DFT results

interstitial platinum within the layer of free-standing single-layer 2H-WSe₂ by rev-vdW-DF2 (remark: the same atoms are lower as another defect; not checked against measurements) → binding energy of the free neutral atom to the sheet (positive if bound) 1.69 eV
substrate-free 1L 2H-WS₂ with one Ti adatom by rev-vdW-DF2 (remark: the same atoms are lower as another defect; not checked against measurements) → binding energy of the free neutral atom to the sheet (positive if bound) 2.23 eV
Hf atom adsorbed on the surface of a freestanding 1T-PtSe₂ monolayer by r2SCAN+rVV10 (remark: the same atoms are lower as another defect; not checked against measurements) → binding energy of the free neutral atom to the sheet (positive if bound) 6.81 eV
intralayer interstitial S_i in unsupported monolayer GaS by HSE (remark: not checked against measurements) → binding energy of the free neutral atom to the sheet (positive if bound) 2.56 eV
Pt atom adsorbed on the surface of a freestanding 1T-SnS₂ monolayer by rev-vdW-DF2 (remark: not checked against measurements) → binding energy of the free neutral atom to the sheet (positive if bound) 5.10 eV
substrate-free 1L 2H-MoTe₂ with one Au adatom by rev-vdW-DF2 (remark: not checked against measurements) → binding energy of the free neutral atom to the sheet (positive if bound) 1.27 eV
interstitial nickel within the layer of free-standing single-layer 2H-MoS₂ by rev-vdW-DF2 (remark: the same atoms are lower as another defect; not checked against measurements) → binding energy of the free neutral atom to the sheet (positive if bound) -1.48 eV
interstitial hydrogen within the layer of free-standing single-layer 2H-MoSe₂ by rev-vdW-DF2 (remark: not checked against measurements) → binding energy of the free neutral atom to the sheet (positive if bound) 1.15 eV
lithium adatom on a single layer of InSe in vacuum, with no substrate by rev-vdW-DF2 (remark: depends on the cell's size; not checked against measurements) → binding energy of the free neutral atom to the sheet (positive if bound) 2.13 eV
scandium adatom on free-standing monolayer hexagonal BN by r2SCAN+rVV10 (remark: not checked against measurements) → binding energy of the free neutral atom to the sheet (positive if bound) 0.65 eV